Within PET-OMat-S (machine-learned potential), tetragonal Ti4WC4 (space group I4/m) is found to have a formation enthalpy of -0.8 eV atom⁻¹.
In experiments on unstrained CdS (wurtzite, P63mc), the band gap is 2.41 eV (direct). Within r2SCAN meta-GGA, wurtzite cadmium(II) sulfide (+1% biaxial strain in the (11-20) plane) is found to have a computed band-gap energy of 1.5 eV.
SrTa2Pt2 (space group I4/mmm) was studied in DFT (PBEsol), where its electrical resistivity at 300 K equals 18 μΩ cm.
tetragonal Li3Zn (space group I4/mmm) was studied in HSE06 hybrid DFT, where its electronic density of states near the Fermi level (within about 0.2 eV) equals 0.338 states/eV per atom and its average Fermi velocity equals 9.775 10⁵ m/s.